Computed values

## Cl-modified H-Si(111) (originally one H on each top Si, 7.8 Cl/nm² in place of H), recoil ejection of Cl from the surface, kick along the outward normal to the Cl atom, which has 1 Cl-Si bond to the surface and is outermost, 1.15 nm² cell at 0 K
DFT-r2SCAN results
remark: Bader's method divides the host's own bonds unreliably
pre-recoil average Bader net charge of the silicon atoms bonded to it: 0.62 e